Simulation summary

## MnCo2Ni5 (Fmm2, orthorhombic)
r2SCAN results
magnetisation: 1.47 T
spin polarisation at Fermi level: -62 %

## GdCu3Mn4O12 (Im-3)
r²SCAN+U results
magnetisation: 0.18 T
spin polarisation at Fermi level: 100 %

## Pu2AsI2 (P-3m1, trigonal)
r²SCAN+rVV10 results
magnetisation: 0.77 T
spin polarisation at Fermi level: 100 %

## MoNiPt6 (C2/m)
r2SCAN results
magnetisation: 0.15 T
spin polarisation at Fermi level: -4 %

## PbPa2NpO8 (I-4m2, tetragonal)
r2SCAN results
magnetisation: 0.21 T

## Ce3Si2 (P4/mbm, tetragonal)
r2SCAN results
magnetisation: 0.094 T
spin polarisation at Fermi level: 29 %

## V4CoRu5 (P4/mmm, tetragonal)
r2SCAN results
magnetisation: 0.083 T
spin polarisation at Fermi level: -59 %

## Na3Sc2RuO6 (C2/m)
r2SCAN results
magnetisation: 0.086 T

## MnAsTe (P21/c)
r2SCAN results
magnetisation: 0.65 T
spin polarisation at Fermi level: 100 %

## Ag5CuBr8 (I-4)
r²SCAN+rVV10 results
magnetisation: 0.054 T
spin polarisation at Fermi level: -26 %

## Sc4NiRu2Sn (R-3m, rhombohedral)
r2SCAN results
magnetisation: 0.060 T
spin polarisation at Fermi level: 30 %

## Ca2ZnRuO6 (C2/m)
r2SCAN results
magnetisation: 0.20 T
spin polarisation at Fermi level: 100 %

## FeRhAu2 (P4mm, tetragonal)
r2SCAN results
magnetisation: 0.78 T
spin polarisation at Fermi level: -35 %

## Li3CePa2Te6 (C2/m, monoclinic)
r²SCAN+rVV10 results
magnetisation: 0.16 T
spin polarisation at Fermi level: 87 %

## SrPuCl6 (R-3, rhombohedral)
r²SCAN+U results
magnetisation: 0.19 T

## ScFeGeH (P4/nmm, tetragonal)
r2SCAN results
magnetisation: 0.62 T
spin polarisation at Fermi level: 24 %